Computed values

rock-salt PbSe, neutral Se vacancy defect (Vac_Se), 32-atom cell, Pb-rich by WC (remark: doubtful) => formation enthalpy 1.43 eV
α-LiBO2, neutral O vacancy defect (Vac_O) (4-fold site), 32-atom cell, from the pure elements by r2SCAN+rVV10 (remark: doubtful: it includes the strain energy of another functional's geometry) => formation enthalpy 6.93 eV
Mg2ZnO3 in #164, neutral H interstitial (H_i), 48-atom cell, from the pure elements by r²SCAN => formation enthalpy 3.45 eV
cubic Sc2O3 in #206, neutral O vacancy defect (Vac_O), 40-atom cell, Sc-rich by MACE-MPA-0 (machine-learned potential) => formation enthalpy 0.07 eV
MoB4 in #71, neutral H interstitial (H_i), 40-atom cell, B-rich by GGA-PBE (remark: doubtful: it includes the strain energy of another functional's geometry) => formation enthalpy 1.44 eV
InGa2P3 in #186, neutral antisite In on the Ga sublattice (In_Ga) (site 2 of 2), 36-atom cell, from the pure elements by PET-MAD-S 1.6 (machine-learned potential) => formation enthalpy 0.27 eV
TiSnS3Se in P3m1, neutral Se vacancy, 24-atom cell, from the pure elements by MACE-MPA-0+D3(BJ) (machine-learned potential) => formation enthalpy 1.34 eV
FeCoPtNi in #123, neutral Co vacancy defect (Vac_Co), 32-atom cell, from the pure elements by PET-OMat-S (machine-learned potential) => formation enthalpy 1.80 eV